Task: estimate the r2SCAN on r2SCAN+rVV10 geometries result for a Cl atom (in ClH2Si; bonded to Si; accepting an H bond from O) of reacted SiH2Cl2 (split into ClH2Si (on O) and Cl (on Ta)) on a-Ta₂O₅ (4.7 OH/nm²) (coverage 0.79 per nm²) (remark: one small patch, and a learned potential made the glass; the surface is metastable, as it has a lower form; other products may be lower).
Answer: net Bader charge of the chlorine atom in the ground state -0.76 e, Bader charge of Cl with the core hole (hole charge included) 0.02 e and increase in the adsorbate's Bader electron population with the core hole (an overestimate of the charge transfer) 0.16

Task: estimate the r2SCAN on r2SCAN+rVV10 geometries result for a Cl atom (bonded to Si and Co of the surface; one of 2 alike) of intact adsorbed SnCl4 on bare CoSi2(111), ending in a Si-Co-Si trilayer (coverage 0.91 per nm²) (remark: partly dissociated, with a bond stretched by over 18%; at best metastable, as a reacted form is lower).
Answer: net Bader charge of the chlorine atom in the ground state -0.66 e, Bader charge of Cl with the core hole (hole charge included) -0.10 e and increase in the adsorbate's Bader electron population with the core hole (an overestimate of the charge transfer) 0.52

Task: estimate the r2SCAN on r2SCAN+rVV10 geometries result for a Cl atom (in AlCl2; bonded to Al) of the adsorbed product of the step AlCl3 → AlCl2* + Cl* on bare Ta(110) (coverage 0.81 per nm²) (remark: the product may have lower forms; a charge-transfer final state, so the main line may lie higher).
Answer: Bader charge of Cl with the core hole (hole charge included) -0.06 e and increase in the adsorbate's Bader electron population with the core hole (an overestimate of the charge transfer) 0.76

Task: estimate the r2SCAN on r2SCAN+rVV10 geometries result for a Cl atom (bonded to Hf, and to Zn of the surface; one of 2 alike) of intact adsorbed HfCl4 on bare zinc-blende ZnS(110) (coverage 0.82 per nm²).
Answer: net Bader charge of the chlorine atom in the ground state -0.62 e, Bader charge of Cl with the core hole (hole charge included) 0.04 e and increase in the adsorbate's Bader electron population with the core hole (an overestimate of the charge transfer) 0.22

Task: estimate the r2SCAN on r2SCAN+rVV10 geometries result for a Cl atom (in Cl5W; bonded to W; Cl-W 2.31 Å) of reacted WCl6 (split into Cl5W (on O and Zr) and Cl (on Zr)) on clean m-ZrO₂(-111) (coverage 0.75 per nm²) (remark: other products may be lower; less sure, as electrons probably drifted into a level that the hole pulls down).
Answer: Bader charge of Cl with the core hole (hole charge included) 0.11 e and increase in the adsorbate's Bader electron population with the core hole (an overestimate of the charge transfer) 0.32

Task: estimate the r2SCAN on r2SCAN+rVV10 geometries result for a Cl atom (in Cl3Si; bonded to Si) of the adsorbed product of the step SiCl3* → SiCl2* + Cl* (earlier: Si2Cl6 dissociates at its bond to SiCl3; SiCl3 = trichlorosilyl) on pristine TiN(100) (coverage 0.86 per nm²) (remark: the program warned about the relaxation's electronic state; the product may have lower forms).
Answer: net Bader charge of the chlorine atom in the ground state -0.74 e

Q: What does r2SCAN on r2SCAN+rVV10 geometries give for a Cl atom (bonded to Si) of intact adsorbed SiCl3 on bare Cu(111) (coverage 1.14 per nm²)?
A: The net Bader charge of the chlorine atom in the ground state is -0.74 e, the Bader charge of Cl with the core hole (hole charge included) is -0.06 e and the increase in the adsorbate's Bader electron population with the core hole (an overestimate of the charge transfer) is 0.61.

Q: What does r2SCAN on r2SCAN+rVV10 geometries give for a Cl atom (bonded to Mo, and to Ti of the surface; Cl-Mo 2.43 Å, Cl-surface Ti 2.65 Å) of intact adsorbed MoOCl4 on bare anatase TiO2(101) (coverage 0.86 per nm²) (remark: partly dissociated, with a bond stretched by over 18%; at best metastable, as a reacted form is lower)?
A: The net Bader charge of the chlorine atom in the ground state is -0.55 e, the Bader charge of Cl with the core hole (hole charge included) is 0.05 e and the increase in the adsorbate's Bader electron population with the core hole (an overestimate of the charge transfer) is 0.21.